Crystal  Symmetry  Theory  Elastic shear modulus [GPa]  E [GPa]  Negative ratio of transverse to axial strain  Theoretical density [g/cc]  Inverse volume compressibility [GPa]  Universal anisotropy index (5G_V/GR + KV/KR − 6)
La₆P₂Se₃S  C2/m, No. 12  r²SCAN+rVV10  42.8  109  0.27  5.86  77.8  1.6